[DFT-LDA] CaH2O2 (space group No. 164), 2D form, 3 layers: IP = 4.90 eV
[vdW-DF-cx] GeAsSe (space group Pnna) (remark: doubtful: it includes the strain energy of another functional's geometry): enthalpy of formation = -0.14 eV atom⁻¹